Compound & Space group & Functional & Result \\
\hline
Sc-Rh-Ga compound Sc$_{2}$RhGa$_{3}$ & P6$_{3}$/mmc & DFT (r2SCAN) & local magnetic moment on Sc 0.14 Bohr magnetons; local magnetic moment on Rh -0.07 Bohr magnetons \\
P$_{2}$S$_{6}$V & P1 & r2SCAN+rVV10 & electron effective mass at 15° from [1$\bar{1}$1] 1.5 m_e; effective mass of electrons at an angle of 17° to the crystallographic b axis 1.9 m_e; m$_{n}$* at 25° to the bc-plane normal 3.4 m_e \\